Computed values

cubic Sr2CoTaO6 (strontium cobalt tantalum oxide) (Fm-3m), O_i, optimal growth conditions for forming the defect
functional: r2SCAN with HSE06 band edges
remark: further charges may be stable
formation energy with Fermi level at valence band top (charge 0): 3.10 eV
formation energy with Fermi level at valence band top (charge -1): 6.10 eV
formation energy with Fermi level at valence band top (charge -2): 9.30 eV

tetragonal Nb4MoSb4 (niobium molybdenum antimonide) (I4/m), (100)-oriented surface, terminated by Sb over Nb
functional: r²SCAN
tensile surface stress averaged over directions: 1.0 N/m

Heusler Au2ZrIn(111) surface, terminated by In over Au and, on the other side, terminated by Au over Zr
functional: r²SCAN
mean surface energy: 1.04 J/m²
mean tensile surface stress averaged over directions: 2.3 N/m

DyNbO4 (I41/a), interstitial O, in the growth that favours it most
functional: r2SCAN with HSE06 band edges
formation energy with Fermi level in mid gap: 2.25 eV